DFT results

crystal; case; theory; remark; isotropic ²⁹Si hyperfine coupling a [MHz]; axial ²⁹Si hyperfine coupling b (A∥ = a + 2b) [MHz]
Si-I; point defect Ru_i, charge -1, spin 1/2, about D2d symmetry, nucleus: Si with 4 Si at 2.31 to 2.38 Å and 1 Ru at 2.44 Å, 2.44 Å from the atom with the most spin, mean of 4 alike; PBEsol on HSE06 geometries; the isotropic part lacks core polarization; -6.84; -7.12